Crystal & System & Method & Remark & Result \\
\hline
interstitial-type O defect near the interface of a monoclinic HfO2(001) layer on non-crystalline SiO2 & monoclinic HfO2 region, 0.1 Å from interface 1, coordination changing from 1 O at q = +2 to 2 Si at q = -2 & HSE06 hybrid DFT & one site in one model; a metastable level; includes a wider rearrangement of the stack; the defect moves or rebonds away from this site; not converged with the cell's size; its depth differs with its charge; this method missed its lab check & transition level above valence band of monoclinic HfO2 (+2/+1) 2.72 eV; transition level below conduction band of monoclinic HfO2 (+2/+1) 2.96 eV; transition level above valence band of amorphous SiO2 (+2/+1) 3.27 eV; transition level below conduction band of amorphous SiO2 (+2/+1) 4.20 eV; transition level above valence band of monoclinic HfO2 (+1/0) 1.37 eV; transition level below conduction band of monoclinic HfO2 (+1/0) 4.31 eV \\
ligand-exchange pathway from TaI5 + TiCl4 to TaClI4 + TiCl3I in the gas phase & - & CCSD(T)//ωB97X-D3(BJ) & not checked against measurements & reaction enthalpy at 298 K -4.8 kJ/mol \\
aluminium nitride (AlN) & pair made of Sc incorporated on the Al sublattice and a N vacancy, charge -2, spin 1/2, about C1 symmetry, nucleus: Al with 4 N at 1.86 to 1.90 Å, 5.27 Å from the atom with the most spin & HSE06 hybrid DFT & the isotropic part lacks core polarization & isotropic ²⁷Al hyperfine coupling a 28.2 MHz; axial ²⁷Al hyperfine coupling b (A∥ = a + 2b) 1.87 MHz \\
a shorted capacitor of polar (Pca21) Hf0.5Zr0.5O2 (111) between Ru(0001) electrodes & 6 cation planes thick, ordered alloy, hcp Ru strained to fit the film, abrupt single-domain model, polarization counted from cubic fluorite, with Al in place of the metal of the electrode's first plane at its top interface, polarized away from the top interface & r2SCAN+rVV10 & the same calculation in HSE06 missed its lab check & electron barrier (interface that the polarization points away from) 1.19 eV; electron barrier (interface that the polarization points toward) 2.03 eV; hole barrier (interface that the polarization points away from) 3.40 eV; hole barrier (interface that the polarization points toward) 2.56 eV \\
amorphous HfO2 surface with OH at an areal density of 6.7 nm⁻² & surface O atom (bonded to 2 Hf, and to Ta of the adsorbate; 1.2 Å below the adsorbate-free surface's top heavy atom) beside the adsorbed product of the step O-H* + Ta(NMe2)5 → O-Ta(NMe2)4* + HNMe2, θ = 0.84 nm⁻² & r2SCAN on r2SCAN+rVV10 geometries & one small patch, and a learned potential made the glass; the product may have lower forms & Bader charge of O (ground state) -1.29 e; Bader charge of O (with the core hole, counting its charge) -0.79 e \\
pristine W(110) & surface W atom (bonded to 10 W, and to Al of the adsorbate; level with the adsorbate-free surface's top heavy atom; one of 4 alike) beside the adsorbed product of the step AlMe2* → AlMe* + Me* (earlier: AlMe3 monomer dissociates at its bond to Me), θ = 0.88 nm⁻² & r2SCAN ΔSCF on r2SCAN+rVV10 geometries & its lab check passed, but had no case like this; the product may have lower forms & core-level W 4f7/2 binding energy (from the Fermi level, calibrated to one measured line) 30.93 eV; core-level W 4f7/2 binding-energy shift (relative to the substrate's own line) -0.46 eV; initial-state part of the W 4f7/2 shift (relative to the substrate's own line) -0.34 eV; final-state (screening) part of the W 4f7/2 shift (relative to the substrate's own line) -0.12 eV \\
amorphous In-Ga-Zn oxide (In:Ga:Zn = 1:1:4) & O atom (neighbours Ga at 1.90 Å (which has 4 O), Ga at 1.91 Å (4 O), Zn at 1.95 Å (4 O), Zn at 2.27 Å (4 O); 1.59 Å from the defect) at an O vacancy (charge +2; the missing O was bonded to 1 In, 1 Ga and 2 Zn; nearest metals Zn at 2.1 Å, Zn at 2.3 Å, Ga at 2.3 Å, In at 2.6 Å and Ga at 2.9 Å) & LAK on r2SCAN geometries & such values missed their lab check; a learned potential made the glass & quadrupole coupling C_Q of ¹⁷O -2.40 MHz; field-gradient asymmetry η 0.81 \\
amorphous phase of In-Ga-Zn-O with 1:2:1 cation stoichiometry & In atom (bonded to 6 O; to 5 O without the defect; 3.80 Å from the defect) at interstitial H (charge -1; as a hydroxyl; nearest metals Zn at 2.3 Å, Zn at 2.4 Å, Zn at 2.6 Å, Ga at 2.8 Å and Ga at 3.5 Å) & HSE06 on r2SCAN geometries & such values missed their lab check, which had only other elements; a learned potential made the glass; metals trap two of the electrons, and in HSE06 such forms are almost never as stable as charge +1; includes a lasting rearrangement of the glass; the sign means little, as η is near 1 & quadrupole coupling C_Q of ¹¹⁵In 197 MHz \\
amorphous phase of In-Ga-Zn-O with 2:1:3 cation stoichiometry & 12 Ga atoms, non-defective cell, melt-quench realization 6 & r2SCAN meta-GGA & not checked against measurements; a learned potential made the glass & standard deviation over atoms of the initial-state Ga 1s shift 0.19 eV; lowest initial-state Ga 1s binding-energy shift (relative to their mean) -0.29 eV; highest initial-state Ga 1s binding-energy shift (relative to their mean) 0.33 eV \\
cubic SrTiO3 (Pm-3m) with Sn at 12.5% of the Ti positions and a dopant density of 2.1 × 10²¹ /cm³ & regularly spaced neutral dopants, constrained to the pristine r2SCAN cell, no SO coupling & r2SCAN meta-GGA & not checked against measurements; forms that distort the whole host were lower & number of free carriers per dopant in the host's bands 0.00 \\
one Ir atom incorporated in the a-SiC:H network with 42% H & charge q = -1, EF − E_VBM = Eg/2, mean of the per-cell minimum-energy sites & DD-PBE0 on r2SCAN geometries & not checked against measurements; the glass is a bond-switching model & solution energy (against a free Ir atom) -5.79 eV \\
low-cristobalite SiO2 (101) facet terminated by single silanols at 4.9/nm² & C atom (in C13H17O4Zr; bonded to H, 2 C and Zr; C-C 1.49 to 1.53 Å, C-Zr 2.30 Å) of the adsorbed product of the step O-Zr(MeCp)2(OMe)* + O3 → O-Zr(MeCp)(OMe)(MeCpO3)* (earlier: Zr(MeCp)2Me(OMe) binds at O-H and loses Me as CH4), θ = 0.61 nm⁻² & r2SCAN+rVV10 & the product may have lower forms & bond length C-H 1.09 Å; height above the adsorbate-free surface's top heavy atom 2.7 Å \\
one B atom on free-standing monolayer 1H-WSe2 with two Se vacancies, one in each face and as close as they can be & - & HSE06-D3(BJ) on r2SCAN+rVV10 geometries & r2SCAN+rVV10 missed the one such barrier measured; bonds of the sheet break open; only between two bound sites, not for getting free; leaving the opening costs more; partly strain, at r2SCAN+rVV10's lattice constant & barrier to pass through the sheet from where it lands 0.49 eV \\
H_O defect, a single H in place of O, in a-SnO2 & charge: +1, H–Sn bonds: 1.73 Å and 1.92 Å, nearest O to H: 2.36 Å & r2SCAN meta-GGA & a learned potential made the glass; this method's wavenumbers just missed their lab check & highest harmonic wavenumber of H 1908 cm-1; Bader charge of H -0.39 e \\
amorphous phase of In-Ga-Zn-O with 1:4:1 cation stoichiometry & Ga atom (bonded to 5 O; 3.23 Å from the defect) at an O vacancy holding one H (charge +1; as H on metal; the missing O was bonded to 1 In, 1 Ga and 1 Zn; nearest metals Ga at 2.1 Å, Zn at 2.1 Å, In at 2.7 Å, Ga at 2.7 Å and Zn at 3.1 Å) & r2SCAN meta-GGA & such values missed their lab check; a learned potential made the glass & quadrupole coupling C_Q of ⁷¹Ga 20.4 MHz; field-gradient asymmetry η 0.46 \\
sp²-bonded a-BN & reaction B-N + H2S → B-SH + H-N of one molecule with one B-N bond, attack on B bonded to 3 N, cleaving one typical 1.42 Å bond to N that links 3 B, at 102° and 115° to that bond & rev-vdW-DF2 on r2SCAN+rVV10 geometries & barely checked against measurements; the glass is a bond-switching model; probably about 0.2 eV too low, to judge by coupled cluster on molecules; the attacked bond doesn't fully break & transition-state energy (relative to the free gas and the empty glass) 1.70 eV; activation barrier (from the molecule's lowest state beside the bond) 1.65 eV \\